According to r²SCAN, an O atom (bonded to 2 Ga and 1 Zn; 2.66 Å from the defect) at an O vacancy (charge 0; the missing O was bonded to 2 Ga and 1 Zn; nearest metals Ga at 1.2 Å, Ga at 1.6 Å, Zn at 2.5 Å, Ga at 3.1 Å and Ga at 3.3 Å) in amorphous Ga-Zn oxide (Ga:Zn = 5:1) (remark: not checked against measurements; a learned potential made the glass; with the core hole its sign may differ) has an initial-state ΔBE(O 1s) vs. the O mean in the defect-free film of -0.18 eV and an initial-state O 1s core-level binding energy shift relative to the same atom in the defect-free structure of -0.18 eV.
At the r2SCAN molecular dynamics level, one impact of a neutral 50 eV Ar atom on β-Si3N4(0001) with 6.0 NH2 and 6.0 NH per nm², after 6.0 exchanges per nm² of NH2 for Cl (incident along the normal, aimed at a point 0.1 Å from the highest Si atom, on a line that passes 1.00 Å from Cl 1.7 Å above the top and 0.10 Å from Si 0.1 Å below the top, slab at 0 K, depths below the host's highest atom, negative above it) (remark: one trajectory, not a mean) shows a projectile's kinetic energy 32.1 fs into the simulation of 18.26 eV, a projectile's kinetic energy 72.7 fs into the simulation of 2.52 eV, a projectile's kinetic energy 125.9 fs into the simulation of 2.94 eV, a projectile's kinetic energy 191.3 fs into the simulation of 3.05 eV and a projectile's kinetic energy 238.8 fs into the simulation of 3.07 eV.